Calculated properties

Crystal & System & Theory & Remark & Stable charge state at the VBM of In$_{0.5}$Ga$_{0.5}$As [e] & Stable charge state at the CBM of In$_{0.5}$Ga$_{0.5}$As [e] \\
\hline
In vacancy close to the interface between Al$_2$O$_3$ and the cation-terminated (001) surface of In$_{0.5}$Ga$_{0.5}$As & 9.3 Å into the In0.5Ga0.5As from interface 2, the lower cation-terminated (001) face of In0.5Ga0.5As against Al2O3, at a site bonded to 4 As & HSE06 & one site in one model; shallow levels aren't counted; the defect moves or rebonds away from this site & 3 & -2 \\